formula	symmetry	system	theory	result
FeNi	No. 12	(100) surface, slab thickness = 4.1 Å	DFT-PBEsol	near-Fermi-level density of states (DOS, window half-width ≈ 0.2 eV) 1.156 states/eV per atom; spin polarization near the Fermi level -70.58 %; maximum local spin moment 2.796 μB
Pt8Ti	No. 139	(001) surface, slab thickness = 7.9 Å	rev-vdW-DF2	near-Fermi-level density of states (DOS, window half-width ≈ 0.2 eV) 1.025 states/eV per atom
WTiGe2Si2	No. 5	(100) surface, slab thickness = 6.2 Å	DFT-PBEsol	near-Fermi-level density of states (DOS, window half-width ≈ 0.2 eV) 0.711 states/eV per atom
ruthenium	-	film, in (001) orientation,, ca. 10 Å thick, outermost ruthenium exchanged for molybdenum	DFT (LDA)	near-Fermi-level density of states (DOS, window half-width ≈ 0.2 eV) 1.227 states/eV per atom